Compound  Space group  Method  Remark  Electronic density of states near the Fermi level (within about 0.2 eV) [states/eV per atom]
Mg4Pt3In  P4/mmm  r2SCAN-L  -  0.312
zirconium cobalt selenide Zr6CoSe2  P-62m  DFT (LDA)  doubtful: the k-mesh, or the interpolation on it, may be too coarse  0.656